Calculated properties

- Pb2MnTeO6 (Fm-3m): r2SCAN+U ⟨V_Bader⟩(Pb) 20.0 Å^3, ⟨V_Bader⟩(Mn) 8.9 Å^3, ⟨V_Bader⟩(Te) 8.2 Å^3, ⟨V_Bader⟩(O) 12.6 Å^3
- As1 Ca1 Fe1 O5 (P212121, orthorhombic): r2SCAN+U shifted to the HSE06 gap photon energy at which the direct absorption coefficient reaches 1 μm⁻¹ 3.46 eV, computed E_onset − Eg 0.09 eV, photon energy at which the direct absorption coefficient reaches 10 μm⁻¹ 3.73 eV, optical absorption coefficient for vertical transitions at a wavelength of 589 nm 0.00 per μm, photovoltaic efficiency limit of a 0.5 μm film from direct optical transitions 1.3 %
- CaRuIrB2 (I-4m2), 193Ir Mössbauer spectrum: r²SCAN Ir Mössbauer isomer shift with respect to iridium metal 0.64 mm/s
- Mn4Zn9 (I-43m): r²SCAN (remark: metallic, and in good metals electrons carry most of the heat) B/G 1.98, vl 4.48 km/s, transverse sound velocity 2.46 km/s, average sound velocity 2.74 km/s, ΘD 336 K, κL,min 0.89 W/m-K
- Ti-Co-Rh-Sn compound TiCoRhSn (F-43m, cubic): r²SCAN Ti 3d partial density of states at the Fermi level per eV per Ti atom 0.39, Co 3d partial density of states at the Fermi level per eV per Co atom 0.083, Rh 4d partial density of states at the Fermi level per eV per Rh atom 0.12, Sn 5s partial density of states at the Fermi level per eV per Sn atom 0.003, Sn 5p partial density of states at the Fermi level per eV per Sn atom 0.058
- lithium calcium ruthenium oxide LiCa2RuO6 (P21/c, monoclinic): r²SCAN Ru magnetic moment 0.56 Bohr magnetons
- SrAuIn6 (P4/mmm): r²SCAN lightness (L*) 84, CIELAB a* (+ red, − green) 1, CIELAB yellow-blue coordinate b* -3, metric chroma C*ab 4
- C8H10 (P21/c, monoclinic): r2SCAN+rVV10 shifted to the HSE06 gap static refractive index n(0) 1.73, optical permittivity ε_opt 3.00, real part of the complex refractive index at 589 nm 1.77, birefringence in the long-wavelength limit 0.223, Δn at 589 nm 0.249, Abbe value 27